DFT results

According to DD-r2SCAN, the H interstitial next to a F substitutional on O (H_i–F_O) in θ-Al2O3 (space group C2/m) (ground-state structure at each charge state q) (remark: the pair may not be bound; not checked against measurements) has a relaxation volume ΔV_rel of the +2 charge state, Fermi energy at the valence band edge of 4.4 Å^3, an Ω_rel for q = +2 with EF at the conduction-band minimum of 18.9 Å^3, a gradient of formation energy against tensile biaxial strain, (001) plane, charge +2, p-type limit (EF at VBM) of -115 meV/% and a strain sensitivity of the charged-state formation energy at the VBM, q = +2, uniaxial tensile stress along [100], signed per unit tensile strain of -27 meV/%.